DFT results

At the DFT (r2SCAN) level, TaNbReB in Amm2 (wavelength: 633, thickness: 10) shows a reflectance R at λ = 633 nm of 55 %, a −ε′/ε″ (633 nm) of 0.00, a CIE 1976 lightness (L*) of 78, a color coordinate a* of 1, a b* value of 1 and a chroma √(a*² + b*²) of 2. According to DFT (r2SCAN), YNi₂O₄ in I4₁/a (wavelength: 633, thickness: 10) has a reflectance R at λ = 633 nm of 23 %, a −ε′/ε″ (633 nm) of 0.00, a CIE 1976 lightness (L*) of 58, a color coordinate a* of -3, a b* value of -6 and a chroma √(a*² + b*²) of 7.